Computed values

dissociation of adsorbed cyclo[C(CCH)CHCH(O)CHCH] into cyclo[C(CC)CHCH(O)CHCH]* and H* on Ru(10-11) by rev-vdW-DF2 (remark: not checked against measurements) => reaction energy (each species adsorbed separately) -0.10 eV
amorphous HfO<sub>2</sub> with 6.7 OH/nm², reaction C6H11* + H2 → C6H12 + H* at a full inhibitor layer of 3-hexyne (bound by hexyne + H* → C6H11*; 2.5 per nm²), 1.19 nm² cell by optB88-vdW//r2SCAN+rVV10 (remark: r2SCAN+rVV10 missed its lab check on layers' densities and losses; one patch of a glass that a learned potential made) => reaction energy (from the separated reactants to the separated products) -0.03 eV